Simulation summary

Calculations on Mo3Mg intermetallic (Pm-3n) with MS-B86bl yield a formation energy of 0.31 eV/atom.
Calculations on PNO2F6 (C2/m) (at 0.5 GPa) with HSE06+D3 yield a lattice constant a of 8.633 Å, a lattice constant b of 5.638 Å, a lattice constant c of 4.869 Å, a density of 2.677 g/cm³, a mean distance to the nearest neighbour of 1.464 Å and a shortest distance from O to its first shell of neighbours of 1.122 Å.
Calculations on hafnium osmium zinc germanide (HfOs4Zn2Ge) (P4/mmm) with vdW-DF2 yield a formation energy of 0.09 eV/atom.
With rev-vdW-DF2, we obtain for HF3 (P21/m) a lattice constant c of 8.602 Å, a β of the conventional cell of 95.72 ° and a mean distance from the F site to its first shell of neighbours of 1.272 Å.
With revTPSS, we obtain for AgYS2O8 (C2/m) a median energy of the optical transitions of 10.96 eV.
Calculations on BaAuAl (Pnma) with r2SCAN meta-GGA yield a formation energy of -0.62 eV/atom.
Calculations on yttrium gold antimonide (Y4Au3Sb) (I4/mmm) with PET-MAD-S 1.6 (machine-learned potential) yield a formation energy of -0.94 eV/atom.
Calculations on SnAsS3 (C2/m) with TPSS yield a hole mass (harmonic mean over directions) of 0.676 m_e and a median energy of the optical transitions of 3.907 eV.